Task: estimate the LDA result for polar orthorhombic (Pca21) HfO2 with Y on 12.5% of the cation sites and compensating vacancies on 3.12% of the O sites, with the dopants clustered on neighbouring sites (stress-free, Hf28Y4O62 cell, uniform polarization reversal with oxygen crossing the cation planes, through Pbcm) (remark: the same calculation in r2SCAN+rVV10 missed its lab check; real films switch at far lower fields).
Answer: intrinsic coercive field from max. dE/dP along the path, forward switching 23.0 MV/cm and intrinsic E_c from the steepest slope of the path (backward) 34.2 MV/cm

Q: What does PBEsol give for wurtzite GaN with Be on 16.7% of the cation sites and Hf on 16.7% of the cation sites (stress-free, one quasi-random Ga32Be8Hf8N48 cell, uniform polarization reversal through the layered hexagonal structure) (remark: the same calculation in r2SCAN+rVV10 missed its lab check; real films switch at far lower fields)?
A: The intrinsic coercive field from max. dE/dP along the path, forward switching is 24.0 MV/cm and the intrinsic E_c from the steepest slope of the path (backward) is 23.5 MV/cm.

Q: What does PBEsol give for zinc- and zirconium-codoped wurtzite GaN, with 16.7% and 16.7% of cation sites occupied, respectively ((0001) thin film, in-plane biaxial strain 0%, one Ga32Zn8Zr8N48 quasirandom supercell, homogeneous ferroelectric switching along the path through the planar h-BN-like configuration) (remark: the same calculation in r2SCAN+rVV10 missed its lab check; real films switch at far lower fields)?
A: The intrinsic coercive field from max. dE/dP along the path, forward switching is 28.8 MV/cm and the intrinsic E_c from the steepest slope of the path (backward) is 28.8 MV/cm.

Task: estimate the PBEsol result for ZrO2:(Mg,W) in the polar Pca2₁ phase, on 3.12% and 3.12% of cation sites respectively (stress-free boundary conditions, one quasirandom Zr30MgWO64 simulation cell, whole-cell polarization switching that swaps polar and spacer layers) (remark: the same calculation in r2SCAN+rVV10 missed its lab check; another path to the same state is lower; real films switch at far lower fields).
Answer: intrinsic coercive field from max. dE/dP along the path, forward switching 12.0 MV/cm and intrinsic E_c from the steepest slope of the path (backward) 12.3 MV/cm

Q: What does r2SCAN+rVV10 give for Hf0.5Zr0.5O2 (polar orthorhombic Pca2₁) doped with Sr on 6.25% of the cation sublattice and charge-balanced by vacancies on 3.12% of O sites (-2% biaxially strained (111) film, disorder represented by a single Hf15Zr15Sr2O62 SQS, concerted polarization flip, polar and spacer layers exchanging roles) (remark: this method missed its lab check; real films switch at far lower fields)?
A: The intrinsic coercive field from max. dE/dP along the path, forward switching is 7.3 MV/cm and the intrinsic E_c from the steepest slope of the path (backward) is 2.3 MV/cm.

Q: What does PBEsol give for ZrO2:(Zn,W) in the polar Pca2₁ phase, on 3.12% and 3.12% of cation sites respectively (fully relaxed, one Zr30ZnWO64 SQS, uniform switching through the tetragonal P4_2/nmc structure) (remark: the same calculation in r2SCAN+rVV10 missed its lab check; real films switch at far lower fields)?
A: The intrinsic coercive field from max. dE/dP along the path, forward switching is 6.3 MV/cm and the intrinsic E_c from the steepest slope of the path (backward) is 10.0 MV/cm.

Task: estimate the r2SCAN result for Hf0.5Zr0.5O2 (polar orthorhombic Pca2₁) doped with Sc on 12.5% of the cation sublattice and charge-balanced by vacancies on 3.12% of O sites (-2% biaxially strained (001) film, disorder represented by a single Hf14Zr14Sc4O62 SQS, concerted polarization flip, polar and spacer layers exchanging roles) (remark: the same calculation in r2SCAN+rVV10 missed its lab check; the polar phase is strongly distorted; real films switch at far lower fields).
Answer: intrinsic coercive field from max. dE/dP along the path, forward switching 8.7 MV/cm and intrinsic E_c from the steepest slope of the path (backward) 3.2 MV/cm

Task: estimate the LDA result for La/H co-substituted polar orthorhombic HfO2, La at 6.25% of the cation sublattice and H at 3.12% of the anion sublattice (fully relaxed, one Hf30La2O62H2 SQS, uniform switching through the tetragonal P4_2/nmc structure) (remark: the same calculation in r2SCAN+rVV10 missed its lab check; the tetragonal structure is distorted; real films switch at far lower fields).
Answer: intrinsic coercive field from max. dE/dP along the path, forward switching 17.4 MV/cm and intrinsic E_c from the steepest slope of the path (backward) 11.4 MV/cm

Task: estimate the r2SCAN result for wurtzite GaN with Be on 8.33% of the cation sites and Hf on 8.33% of the cation sites (stress-free, one quasi-random Ga40Be4Hf4N48 cell, uniform polarization reversal through the layered hexagonal structure) (remark: the same calculation in r2SCAN+rVV10 missed its lab check; real films switch at far lower fields).
Answer: intrinsic coercive field from max. dE/dP along the path, forward switching 29.7 MV/cm and intrinsic E_c from the steepest slope of the path (backward) 29.9 MV/cm

Task: estimate the r2SCAN+rVV10 result for wurtzite Zn0.67Mg0.33O with S on 8.33% of the anion sites (stress-free, one quasi-random Zn32Mg16O44S4 cell, uniform polarization reversal through the layered hexagonal structure) (remark: this method missed its lab check; real films switch at far lower fields).
Answer: intrinsic coercive field from max. dE/dP along the path, forward switching 15.4 MV/cm and intrinsic E_c from the steepest slope of the path (backward) 14.4 MV/cm

Task: estimate the PBEsol result for magnesium- and hafnium-codoped wurtzite AlN, with 8.33% and 8.33% of cation sites occupied, respectively ((0001) thin film, in-plane biaxial strain 0%, one Al40Mg4Hf4N48 quasirandom supercell, homogeneous ferroelectric switching along the path through the planar h-BN-like configuration) (remark: the same calculation in r2SCAN+rVV10 missed its lab check; real films switch at far lower fields).
Answer: intrinsic coercive field from max. dE/dP along the path, forward switching 26.8 MV/cm and intrinsic E_c from the steepest slope of the path (backward) 26.1 MV/cm

Q: What does PBEsol give for indium- and lutetium-codoped wurtzite AlN, with 4.17% and 4.17% of cation sites occupied, respectively (fully relaxed, one Al44In2Lu2N48 SQS, uniform switching through the layered hexagonal (P6_3/mmc) structure) (remark: the same calculation in r2SCAN+rVV10 missed its lab check; real films switch at far lower fields)?
A: The intrinsic coercive field from max. dE/dP along the path, forward switching is 26.5 MV/cm and the intrinsic E_c from the steepest slope of the path (backward) is 26.6 MV/cm.

Task: estimate the r2SCAN result for HfO2:(Ca,Mo) in the polar Pca2₁ phase, on 3.12% and 3.12% of cation sites respectively (fully relaxed, one Hf30CaMoO64 SQS, uniform switching through the tetragonal P4_2/nmc structure) (remark: the same calculation in r2SCAN+rVV10 missed its lab check; real films switch at far lower fields).
Answer: intrinsic coercive field from max. dE/dP along the path, forward switching 15.1 MV/cm and intrinsic E_c from the steepest slope of the path (backward) 12.5 MV/cm

Task: estimate the r2SCAN result for Hf0.5Zr0.5O2:(Sc,P) in the polar Pca2₁ phase, on 3.12% and 3.12% of cation sites respectively (σ = 0, Hf15Zr15ScPO64 SQS (one configuration), homogeneous P reversal through Pbcm, O anions traversing the metal planes) (remark: the same calculation in r2SCAN+rVV10 missed its lab check; real films switch at far lower fields).
Answer: intrinsic coercive field from max. dE/dP along the path, forward switching 36.0 MV/cm and intrinsic E_c from the steepest slope of the path (backward) 36.5 MV/cm

Task: estimate the r2SCAN+rVV10 result for wurtzite Al0.67Sc0.33N alloyed with Zn at 8.33% of the metal sites and O at 8.33% of the non-metal sites (fully relaxed, one Al28Sc16Zn4N44O4 SQS, uniform switching through the layered hexagonal (P6_3/mmc) structure) (remark: this method missed its lab check; real films switch at far lower fields).
Answer: intrinsic coercive field from max. dE/dP along the path, forward switching 12.3 MV/cm and intrinsic E_c from the steepest slope of the path (backward) 11.1 MV/cm

Q: What does LDA give for gallium- and lutetium-codoped wurtzite AlN, with 16.7% and 16.7% of cation sites occupied, respectively (fully relaxed, one Al32Ga8Lu8N48 SQS, uniform switching through the layered hexagonal (P6_3/mmc) structure) (remark: the same calculation in r2SCAN+rVV10 missed its lab check; real films switch at far lower fields)?
A: The intrinsic coercive field from max. dE/dP along the path, forward switching is 24.1 MV/cm and the intrinsic E_c from the steepest slope of the path (backward) is 24.4 MV/cm.

Q: What does r2SCAN+rVV10 give for wurtzite Zn0.67Mg0.33O with silicon substituted on 2.08% of cation sites and a compensating cation-vacancy concentration of 2.08% of cation sites (fully relaxed, one Zn30Mg16SiO48 SQS, uniform switching through the layered hexagonal (P6_3/mmc) structure) (remark: this method missed its lab check; real films switch at far lower fields)?
A: The intrinsic coercive field from max. dE/dP along the path, forward switching is 11.0 MV/cm and the intrinsic E_c from the steepest slope of the path (backward) is 9.8 MV/cm.

Q: What does r2SCAN+rVV10 give for HfO2 (polar orthorhombic Pca2₁) doped with Lu on 6.25% of the cation sublattice and charge-balanced by vacancies on 1.56% of O sites (+2% biaxially strained (111) film, disorder represented by a single Hf30Lu2O63 SQS, concerted polarization flip along the tetragonal pathway) (remark: this method missed its lab check; real films switch at far lower fields)?
A: The intrinsic coercive field from max. dE/dP along the path, forward switching is 10.8 MV/cm and the intrinsic E_c from the steepest slope of the path (backward) is 11.4 MV/cm.

Task: estimate the r2SCAN result for wurtzite AlN with B on 4.17% of the cation sites and Gd on 4.17% of the cation sites (stress-free, one quasi-random Al44B2Gd2N48 cell, uniform polarization reversal through the layered hexagonal structure) (remark: the same calculation in r2SCAN+rVV10 missed its lab check; real films switch at far lower fields).
Answer: intrinsic coercive field from max. dE/dP along the path, forward switching 34.2 MV/cm and intrinsic E_c from the steepest slope of the path (backward) 35.8 MV/cm

Task: estimate the r2SCAN+rVV10 result for ZrO2 (polar orthorhombic Pca2₁) doped with In on 6.25% of the cation sublattice and charge-balanced by vacancies on 1.56% of O sites (uniform cation-plane-crossing switching path through Pbcm (oxygen crosses), (001) film, ε_biax = 0%, one quasirandom Zr30In2O63 cell) (remark: this method missed its lab check; real films switch at far lower fields).
Answer: intrinsic coercive field from max. dE/dP along the path, forward switching 16.6 MV/cm and intrinsic E_c from the steepest slope of the path (backward) 14.5 MV/cm

Task: estimate the PBEsol result for wurtzite Zn0.67Mg0.33O with tin substituted on 4.17% of cation sites and a compensating cation-vacancy concentration of 4.17% of cation sites (fully relaxed, one Zn28Mg16Sn2O48 SQS, uniform switching through the layered hexagonal (P6_3/mmc) structure) (remark: the same calculation in r2SCAN+rVV10 missed its lab check; real films switch at far lower fields).
Answer: intrinsic coercive field from max. dE/dP along the path, forward switching 5.2 MV/cm and intrinsic E_c from the steepest slope of the path (backward) 6.8 MV/cm

Task: estimate the r2SCAN+rVV10 result for polar orthorhombic (Pca21) Hf0.5Zr0.5O2 with Al on 3.12% of the cation sites, Sc on 3.12% of the cation sites and compensating vacancies on 1.56% of the O sites (stress-free, one quasi-random Hf15Zr15AlScO63 cell, uniform polarization reversal with the polar and spacer layers swapping roles) (remark: this method missed its lab check; another path to the same state is lower; real films switch at far lower fields).
Answer: intrinsic coercive field from max. dE/dP along the path, forward switching 15.8 MV/cm and intrinsic E_c from the steepest slope of the path (backward) 11.8 MV/cm

Task: estimate the r2SCAN+rVV10 result for polar orthorhombic (Pca21) Hf0.75Zr0.25O2 with Si on 6.25% of the cation sites (stress-free, one quasi-random Hf23Zr7Si2O64 cell, uniform polarization reversal with the polar and spacer layers swapping roles) (remark: this method missed its lab check; real films switch at far lower fields).
Answer: intrinsic coercive field from max. dE/dP along the path, forward switching 8.9 MV/cm and intrinsic E_c from the steepest slope of the path (backward) 11.2 MV/cm

Q: What does r2SCAN+rVV10 give for wurtzite AlN with Sr on 8.33% of the cation sites and Hf on 8.33% of the cation sites (stress-free, one quasi-random Al40Sr4Hf4N48 cell, uniform polarization reversal through the layered hexagonal structure) (remark: this method missed its lab check; real films switch at far lower fields)?
A: The intrinsic coercive field from max. dE/dP along the path, forward switching is 34.8 MV/cm and the intrinsic E_c from the steepest slope of the path (backward) is 28.4 MV/cm.